Calculated properties

| compound | system | theory | remark | result |
|---|---|---|---|---|
| clean (110) surface of RuAl | surface Ru atom (bonded to 6 Al and 4 Ru, and to Al of the adsorbate; level with the adsorbate-free surface's top heavy atom) beside reacted AlCl3 (split into AlCl2 (on Ru) and Cl (on Al and Ru)), coverage 1.00 per nm² | RPBE ΔSCF on r2SCAN+rVV10 geometries | its lab check passed, but had no case like this; other products may be lower | Ru 3d5/2 chemical shift referenced to the substrate's own Ru 3d5/2 line 0.05 eV |
| adsorbate-free Pt (111) facet | Ru atom (in C10H9Ru; bonded to 10 C, and to Pt of the surface) of the adsorbed product of the step RuCp2 → C10H9Ru* + H* (RuCp2 dissociates at a C-H bond of a ring), coverage 0.94 per nm² | RPBE ΔSCF on r2SCAN+rVV10 geometries | not checked against measurements; the program warned about the relaxation's electronic state; the product may have lower forms; less sure for a transition metal in a compound | core-level Ru 3d5/2 binding-energy shift (relative to Ru bonded to 10 C in gaseous RuCp2, after adding the adsorbate-free surface's work function) 0.26 eV |
| dimerized Si(100) (2×1) with a monolayer of H, one on each dimer atom | Ru atom (in O3Ru; bonded to 3 O, and to 2 Si of the surface) of reacted RuO4 (split into O2Ru (on Si) and 2 × O (on Si)), coverage 0.85 per nm² | PBEsol ΔSCF on r2SCAN+rVV10 geometries | not checked against measurements; other products may be lower; less sure, as electrons probably drifted into a level that the hole pulls down; less sure for a transition metal in a compound | Ru 3d5/2 chemical shift referenced to the ruthenium atom bonded to 4 O in the free RuO4 molecule -10.60 eV |
| (2×2)-O_hcp/Ru(0001) at θ_O = 0.25 | Ru atom (in C7H5O2Ru; bonded to 7 C, and to 2 Ru of the surface) of reacted RuCpEt(CO)2 (split into C7H5O2Ru (on Ru) and C2H5 (on Ru)), coverage 0.99 per nm² | r2SCAN ΔSCF on r2SCAN+rVV10 geometries | not checked against measurements; other products may be lower; less sure for a transition metal in a compound | core-level Ru 3d5/2 binding-energy shift (relative to Ru bonded to 8 C in gaseous RuCpEt(CO)2, after adding the adsorbate-free surface's work function) -1.67 eV; initial-state part of the Ru 3d5/2 shift (relative to Ru bonded to 8 C in gaseous RuCpEt(CO)2, after adding the adsorbate-free surface's work function) 1.10 eV; final-state (screening) part of the Ru 3d5/2 shift (relative to Ru bonded to 8 C in gaseous RuCpEt(CO)2, after adding the adsorbate-free surface's work function) -2.77 eV |